First-principles data

At the DFT (PBEsol) level, a single Bi adatom at an A step (with a square microfacet) of Hf(0001) shows a nearest-neighbor Hf distance at the step foot of 3.05 Å and a Hirshfeld local magnetic moment magnitude at the bottom of the step of 0.00 μB.